Calculated properties

formula  symmetry  functional  rigidity modulus [GPa]  elastic modulus [GPa]
Mg6TiO8  Fm-3m  r2SCAN meta-GGA  109  263
lead hexathiohypodiphosphate  P2_1/c  r2SCAN+rVV10  17  45
Sn3WO6  R3  r2SCAN meta-GGA  19  46
monoclinic BaBiO3  C2/m  r2SCAN meta-GGA  46  123
Ba3Ga3N5 (barium gallium nitride)  C2/c  r2SCAN+rVV10  31  84
ErCu4Ge2 (erbium copper germanide)  P4_2/mnm  r2SCAN meta-GGA  46  123
VMo4Si3  I4/mcm  r2SCAN meta-GGA  134  340
Ca2CuNiN2 (calcium copper nickel nitride)  Pmmm  r2SCAN meta-GGA  56  144
Ba8Mn8O21  Pm  r2SCAN+U  63  158
TiV2C3  P-3m1  r2SCAN meta-GGA  218  527
NdMnO3  Pnma  r2SCAN+U  69  179
SnTe5 (tin telluride)  P2/m  r2SCAN+rVV10  13  34